With r2SCAN, we obtain for rhombohedral CdTi2C (R-3m, #166) a crystallographic density D_x of 6.127 g/cc, an average nearest-neighbor distance of 2.347 Å, an a-axis length of 3.092 Å, a lattice constant c of 21.62 Å and an average distance from the Cd site to its 12 nearest neighbors of 3.072 Å. With r2SCAN, we obtain for monoclinic MnRh2Se4 (C2/m, #12) an E_f of -0.61 eV per atom. With r2SCAN, we obtain for Zr5Ni2Au (P-4m2) an E_f of -0.18 eV per atom. With PBEsol, we obtain for orthorhombic Ga2AlN2P (Imm2, #44) ((010)-plane biaxial strain: +0.5%) an atomic volume of 13.8 Å3/atom. With r2SCAN, we obtain for tetragonal Sc3Ni2Al (P4/mmm, #123) a bulk modulus of 99 GPa. Calculations on tetragonal Zr4Ti4Ag3Hg (I4mm, #107) with r2SCAN yield an average DOS within approximately ±0.4 eV of the Fermi level of 0.806 states/eV per atom. With HSE06, we obtain for cubic CsRbHgTe (P-43m, #215) an atomic volume of 44.0 Å3/atom. With PBEsol, we obtain for CrAu2 (I4/mmm) (-1.2% uniaxial strain along [001]) an atomic volume of 16.2 Å3/atom. With MVS, we obtain for Sc3YN2 (P63/mmc) (at 4 GPa) a calculated bandgap of 0.00 eV. Calculations on tetragonal V7Ir (I4/mmm, #139) with SG4 yield an E_f of -0.28 eV per atom. Calculations on monoclinic WHfTe4 (Cm, #8) with HSE03 yield an average DOS within approximately ±0.2 eV of the Fermi level of 0.533 states/eV per atom. With SCAN+rVV10, we obtain for monoclinic CaGa4O7 (C2/c, #15) a calculated direct gap E_g,dir of 3.105 eV. Calculations on trigonal KNaPH (P3m1, #156) (uniaxial strain ε = +3% along [11-20]) with r2SCAN+D3(BJ) yield a calculated direct gap E_g,dir of 1.732 eV. Calculations on tetragonal Hf5RhIr4 (P4/mmm, #123) with r2SCAN yield an average DOS within approximately ±0.2 eV of the Fermi level of 0.706 states/eV per atom. With PET-MAD-S 1.6 (machine-learned potential), we obtain for trigonal Ge4Si7C (P3m1, #156) ((0001)-plane biaxial strain: +0.75%) a strain energy per atom of 1.303 meV per atom and a mean in-plane normal stress in the tension-positive convention of 1.424 GPa. With rVV10, we obtain for C7H5Cl2NO2 (P-1) (on the lattice of C7H5Br2NO2) (remark: doubtful) a directionally averaged hole effective mass (harmonic mean) of 3.800 m0. Calculations on D022 NbAl3 (I4/mmm) with PBEsol yield an atomic volume of 15.7 Å3/atom. Calculations on tetragonal CaTiO3 (I4/mcm) (+2.4% uniaxial strain along [100], other dimensions held) with r2SCAN (remark: doubtful) yield a m_e* of 0.90 m0. With PBEsol, we obtain for Ca2ZnS3 (P-3m1) a calculated direct gap E_g,dir of 2.730 eV. Calculations on orthorhombic WRh (Pmma, #51) with r2SCAN yield a bulk modulus of 316 GPa. With r2SCAN, we obtain for Zr2CrWTa4C8 (P-1) a maximum first-shell bond length around tantalum of 2.300 Å. With HSE06, we obtain for trigonal Rb2KCrI6 (P-3m1, #164) a maximum local spin moment of 3.234 μ_B. Calculations on A15 trivanadium silicide (Pm-3n, #223) with rev-vdW-DF2 yield an average DOS within approximately ±0.2 eV of the Fermi level of 1.564 states/eV per atom. With r2SCAN+D3(BJ), we obtain for NbSe2 (P63mc) (-1% uniaxial strain along [11-20]) an average DOS within approximately ±0.4 eV of the Fermi level of 0.717 states/eV per atom, a strain energy per atom of 0.993 meV per atom and an applied uniaxial stress (σ > 0 for tension) of -1.365 GPa. With LDA, we obtain for orthorhombic ordered In0.5Al0.5N (Pca21, #29) a directionally averaged hole effective mass (harmonic mean) of 0.603 m0. Calculations on rhombohedral ordered Sc0.2In0.4Al0.4N (R3m, #160) with HSE06 yield a crystallographic density D_x of 5.011 g/cc, an average nearest-neighbor distance of 1.997 Å, an a-axis length of 3.328 Å, a lattice constant c of 41.30 Å and an average distance from the Al site to its 4 nearest neighbors of 1.973 Å. With r2SCAN+rVV10, we obtain for hexagonal Ni3AuSn2 (P6/mmm, #191) (remark: doubtful: it includes the strain energy of another functional's geometry) an E_f of -0.10 eV per atom. With r2SCAN, we obtain for cubic Sr2HgGe (Fm-3m, #225) (remark: doubtful: two programs disagree under PBEsol) a real part of the complex refractive index at 193 nm of 0.899. Calculations on cubic WMnFeGa (F-43m, #216) with WC yield an E_f of -0.09 eV per atom. As measured, unstrained UPd2Si2 (ThCr2Si2 type, I4/mmm) has a band gap of 0 eV (a metal, no gap). Calculations on tetragonal UPd2Si2 (I4/mmm, #139) ((001)-plane biaxial strain: +3.6%) with HSE06 yield a calculated bandgap of 0.00 eV. With PBEsol, we obtain for monoclinic ordered MnSi0.5Ge0.5 (P21, #4) ((001)-plane biaxial strain: +1.6%) a maximum first-shell bond length around germanium of 2.875 Å and an out-of-plane strain ε_⊥ for the (001) orientation of -0.940 %. Calculations on Ga5Al3Te3Se5 (P3m1) with SevenNet-l3i5+D3(BJ) (machine-learned potential) yield an atomic volume of 27.2 Å3/atom.